unsupported MgO(210) film (NaCl structure, Fm-3m, 16 cation layers), (2×1) surface cell of 39 Å², 2 H2O adsorbed per side | r²SCAN+rVV10 (remark: not checked against measurements) | average Bader charge per cation in cation layer 7 from each surface, both sides averaged 1.67 e | average Bader charge per cation in cation layer 8 from each surface, both sides averaged 1.67 e
free-standing (110) slab of monoclinic (P21/c) Hf0.5Zr0.5O2 with 8 cation layers, layered Hf/Zr ordering, 5 adsorbed H2O per face, 38 Å² surface cell | r²SCAN+rVV10 (remark: not checked against measurements; some molecules are loosely bound and turn easily; sensitive to the arrangement of H) | avg. cation Bader charge, cation layer no. 7 from higher-vacuum-level surface 2.67 e | avg. cation Bader charge, cation layer no. 8 from higher-vacuum-level surface 2.68 e
free-standing (112) slab of tetragonal (P42/nmc) HfO2 with 7 cation layers, indices defined for lattice constants 3.6, 3.6, 5.2 Å, nothing adsorbed | r²SCAN+rVV10 (remark: not checked against measurements; the film left that phase as it relaxed, and what it became depends on the search) | avg. cation Bader charge, cation layer no. 7 from higher-vacuum-level surface 2.59 e
free-standing ZrO2 slab (parent phase: polar orthorhombic Pca21, orientation: (011), cation layers: 8), spontaneous polarization along c, positive termination gains 1 Cl⁻ and negative termination gains 1 H⁺, both per 38 Å² | r²SCAN+rVV10 (remark: not checked against measurements) | mean Bader charge of the cations in cation layer 7 from the face the polarization points toward 2.69 e | mean Bader charge of the cations in cation layer 8 from the face the polarization points toward 2.62 e